Simulation summary

1. HfSSe, sheet, +1.6% uniaxial strain along a shortest lattice vector, other dimensions held: DFT-LDA mean nearest-neighbour distance 2.548 angstrom, z_max − z_min of the atomic positions 3.163 angstrom, smallest first-neighbour distance of selenium 2.631 angstrom, distance from selenium to the furthest atom in its first coordination sphere 2.657 angstrom
2. Au5FBr4 in I4/mmm, No. 139: WC calculated band-gap energy 0.0 eV